Formula, Space group, System, Theory, Remark, Formation enthalpy [eV atom⁻¹]
As1 O6 Sb1 U1, Cm, 1 + 1 superlattice, rVV10, -, -2.21
Co2 Cu1 Sn1, Amm2, -, r2SCAN, doubtful: it includes the strain energy of another functional's geometry, 0.18